Within DFT (r2SCAN), BaPtGa2 [Cmcm] is found to have an ε′(633 nm) of -5.6 and an imaginary relative permittivity (2nk) at 633 nm of 14.
Within DFT (r2SCAN), the strontium rhodium indium germanide Sr2Rh4InGe3 [P-4m2, tetragonal] is found to have an ε′(633 nm) of -5.4 and an imaginary relative permittivity (2nk) at 633 nm of 15.
intermetallic Mg2Au2Zn [P4/mbm, tetragonal] was studied in DFT (r2SCAN), where its ε′(633 nm) equals -24 and its imaginary relative permittivity (2nk) at 633 nm equals 8.1.
Within DFT (r2SCAN), the praseodymium nickel boride PrNi4B [P6/mmm, hexagonal] is found to have an ε′(633 nm) of -7.3 and an imaginary relative permittivity (2nk) at 633 nm of 26.
Within DFT (r2SCAN), In2Ca6ON [Fm-3m, cubic] is found to have an ε′(633 nm) of 4.8 and an imaginary relative permittivity (2nk) at 633 nm of 3.0.
BaPdInGe2 [I4mm] was studied in DFT (r2SCAN), where its ε′(633 nm) equals -5.0 and its imaginary relative permittivity (2nk) at 633 nm equals 12.
Within DFT (r2SCAN), the scandium copper antimonide Sc2Cu2Sb [P4/mbm, tetragonal] is found to have an ε′(633 nm) of 5.0 and an imaginary relative permittivity (2nk) at 633 nm of 20.
Within DFT (r2SCAN), Zr2Ru [I4/mmm] is found to have an ε′(633 nm) of 11 and an imaginary relative permittivity (2nk) at 633 nm of 25.
intermetallic ScHf3 [P63/mmc, hexagonal] was studied in DFT (r2SCAN), where its ε′(633 nm) equals 6.3 and its imaginary relative permittivity (2nk) at 633 nm equals 20.
intermetallic BaPdGa [C2/m, monoclinic] was studied in DFT (r2SCAN), where its ε′(633 nm) equals -9.2 and its imaginary relative permittivity (2nk) at 633 nm equals 12.
the rhodium copper boride Rh4Cu2B3 [Amm2, orthorhombic] was studied in DFT (r2SCAN), where its ε′(633 nm) equals 0.16 and its imaginary relative permittivity (2nk) at 633 nm equals 20.
TiNb5C4 [C2/m] was studied in DFT (r2SCAN), where its ε′(633 nm) equals 4.8 and its imaginary relative permittivity (2nk) at 633 nm equals 22.
Within DFT (r2SCAN), intermetallic BaPd2Sn2 [P21/m, monoclinic] is found to have an ε′(633 nm) of -11 and an imaginary relative permittivity (2nk) at 633 nm of 12.
Within r2SCAN+rVV10, Cd4HgPo5 [R3m, rhombohedral] is found to have an ε′(633 nm) of 13 and an imaginary relative permittivity (2nk) at 633 nm of 10.
Y4Se3S2 [C2/m] was studied in r2SCAN+rVV10, where its ε′(633 nm) equals 0.88 and its imaginary relative permittivity (2nk) at 633 nm equals 1.0.
Within DFT (r2SCAN), intermetallic Ca3Zn3Ga2 [Cmcm, orthorhombic] is found to have an ε′(633 nm) of -8.2 and an imaginary relative permittivity (2nk) at 633 nm of 18.